Computed values

Mg4Co7As6 (Im-3m)
functional: r2SCAN
number of electrons in occupied 3d states per Co atom: 8.0
cobalt 3d band centre (filled states only, Fermi level at zero): -1.82 eV
number of electrons in occupied 4s states per As atom: 1.7
arsenic 4s band centre (filled states only, Fermi level at zero): -12.07 eV
number of electrons in occupied 4p states per As atom: 4.0
arsenic 4p band centre (filled states only, Fermi level at zero): -4.55 eV